DFT results

We ran DFT-LDA on the CoTi₂S₄ (001) surface in C2/m, no. 12 (15.3 Å film) and found that its theoretical electronic band gap is 0.00 eV.

We ran GGA-PBEsol on a neutral vanadium-on-rhodium antisite defect in V₇Rh in Im3̄m, no. 229 (32-atom cell, Rh-rich) and found that its formation energy is 1.40 eV.

When the Mn₂Pd₆Ag (100) surface in C2/m, no. 12 (4.1 Å film) is calculated with GGA-PBEsol (remark: not the ground state), the N(E) within ~0.2 eV of EF is 0.710 states/eV per atom, the spin polarization near EF is -20.89 % and the maximum local spin moment is 4.108 μ_B.

When the Zr₂Ta₃Si₄ (010) surface in P2₁/c, no. 14 (6.8 Å film) is calculated with GGA-PBEsol, the theoretical electronic band gap is 0.00 eV.

We ran r2SCAN+D3(BJ)-ATM on Mg₄ZnIn₅ in P1̄, no. 2 (remark: doubtful) and found that its N(E) within ~0.2 eV of EF is 0.336 states/eV per atom.

We ran DFT-LDA on Ta₃Fe in Pm3̄n, no. 223 and found that its theoretical electronic band gap is 0.00 eV.

When AgCuSb in I4/mmm, no. 139 is calculated with BEEF-vdW, the theoretical electronic band gap is 0.00 eV.

We ran HSE on RbSmSe₂ in R3̄m, no. 166 and found that its theoretical electronic band gap is 0.00 eV.

When Ta₅NbSi₄ in P4/m, no. 83 is calculated with GGA-PBEsol, the average volume per atom is 15.5 Å³/atom.

We ran HSE on neutral v_N (site 3 of 4) in ScAlN₂ in P2/m, no. 10 (24-atom cell) and found that its theoretical widest DOS gap near the Fermi level EF is 0.809 eV and its theoretical gap between the highest occupied and lowest unoccupied levels is 0.000 eV.

When the BaMgAg (100) surface in I4/mmm, no. 139 (7.1 Å film) is calculated with N12, the WF is 2.52 eV.

We ran MACE-MPA-0 (machine-learned potential) on Ni₆AuZn₅ in P2/m, no. 10 and found that its formation energy is -0.19 eV per atom.

When Zr₂TaSe₅Te in Cm, no. 8 is calculated with rev-vdW-DF2 (remark: doubtful: it includes the strain energy of another functional's geometry), the formation energy is -1.10 eV per atom.

We ran HSEsol on N_O (site 2 of 3) in strontium pyroantimonate in Imma, no. 74 (1 in 28) and found that its theoretical widest DOS gap near the Fermi level EF is 2.272 eV, its theoretical gap between the highest occupied and lowest unoccupied levels is 2.272 eV, its cell spin magnetic moment is 1 μ_B and its maximum local spin moment is 0.592 μ_B. In experiments on undoped Sr2Sb2O7 (Imma), the band gap is 3.86 eV.

We ran GGA-PBEsol on Mn₅Te₆ in R3̄, no. 148 and found that its D_calc is 7.362 g/cm^3, its ⟨dNN⟩ is 2.713 Å, its a-axis lattice constant is 6.910 Å, its unit-cell edge length c is 17.02 Å and its mean separation ⟨d⟩ between manganese and its 7 closest neighbors is 2.728 Å.

When neutral v_Te (next to 2 Bi, 3 Na and 1 Sb) in Na₂BiSbTe₄ in P2/m, no. 10 (32-atom cell) is calculated with r²SCAN, the average outward relaxation of the first-neighbor shell around the defect is -0.029 Å and the maximum atomic displacement in the host lattice is 0.531 Å.

When Al_Ga (site 1 of 3) in Ca₄MgGa₃ in P4/mmm, no. 123 (1 in 12) is calculated with MACE-MPA-0 (machine-learned potential), the substitution energy E_sub is 0.53 eV.

We ran r²SCAN on In_Zn in CdZnTe₂ in R3m, no. 160 (1 in 7) and found that its a-axis lattice constant is 4.527 Å, its unit-cell edge length c is 22.11 Å, its ⟨dNN⟩ (dopant site, 4-fold coordination) is 2.954 Å and its change in average atomic volume is 2.755 %.

We ran rVV10 on a neutral V vacancy (8-fold site) in V3O7 in Pmmn (40-atom cell) and found that its theoretical widest DOS gap near the Fermi level EF is 1.317 eV and its theoretical gap between the highest occupied and lowest unoccupied levels is 1.317 eV.

We ran GGA-PBEsol on neutral v_Tl in Na₂AgTlF₆ in R3, no. 146 (40-atom cell) and found that its cell spin magnetic moment is 2.998 μ_B and its maximum local spin moment is 0.504 μ_B.

When a sheet of MgV₂O₂F₈ in C2/m, no. 12 (2 layers) is calculated with r2SCAN+rVV10, the cleaving energy is 0.17 J/m².

We ran r2SCAN+D3(BJ) on Hf₄Se₇Te in P3m1, no. 156 (remark: doubtful: the average over energy may be far from the value at the Fermi level itself, and can even change the other way) and found that its N(E) within ~0.4 eV of EF is 0.153 states/eV per atom.

When the orthorhombic cobalt diselenide (010) surface (14.3 Å film) is calculated with r²SCAN, the N(E) within ~0.2 eV of EF is 0.485 states/eV per atom.

We ran r²SCAN on neutral Sr_Mn in Sr₂MnTe₂F₂ in P4̄m2, no. 115 (28-atom cell, from the pure elements) and found that its formation energy is -1.07 eV.